DFT results

orthorhombic Ta3W3Mo2 in Amm2, no. 38, neutral Mo vacancy defect (next to 2 Mo, 4 Ta and 2 W), 32 atoms/cell / DFT-r2SCAN / N(E) within ~0.4 eV of EF: 0.655 states/eV per atom
LaZnSi in P63/mmc, neutral Zn vacancy, 24-atom cell / DFT-r2SCAN / N(E) within ~0.4 eV of EF: 0.599 states/eV per atom
triclinic Ca3Cu8Ga3 in P-1, no. 2, neutral antisite Cu on the Ca sublattice (15-fold site), 28 atoms/cell / DFT-PBEsol / N(E) within ~0.4 eV of EF: 0.392 states/eV per atom
HfPd4Te5Se5 in P3m1 / r2SCAN+rVV10 / N(E) within ~0.4 eV of EF: 0.397 states/eV per atom
trigonal In3Ga3N4As2 in P3m1, no. 156, neutral In vacancy defect (site 2 of 3), 36 atoms/cell / DFT (LDA) / N(E) within ~0.4 eV of EF: 0.127 states/eV per atom
tetragonal TiCo2Al3 in P4/mmm, no. 123, Al-site Ge (8-fold site), 1 of 12 replaced / DFT-HSE06 / N(E) within ~0.4 eV of EF: 0.312 states/eV per atom
Sr2ZnGeN in P-1, neutral Ge vacancy, 30-atom cell / vdW-DF-C09 / N(E) within ~0.4 eV of EF: 0.230 states/eV per atom
orthorhombic Ti2VSi3 in Amm2, no. 38, neutral Si vacancy defect (site 2 of 3), 36 atoms/cell / DFT-PBEsol / N(E) within ~0.4 eV of EF: 0.743 states/eV per atom